Simulation summary

At the CHGNet 0.3.0 (machine-learned potential) level, Sr2Al2O5 [P4/mmm] shows an elastic constant C11 of 179.2 GPa, an elastic constant C12 of 185.7 GPa, an elastic constant C13 of 67.07 GPa, an elastic constant C33 of 196.0 GPa and an elastic constant C44 of 62.15 GPa.
At the DFT-r2SCAN level, CaIn₅O₈ [F4̄3m] (pressurized to 15 GPa) shows an atomic volume of 13.1 Å³/atom.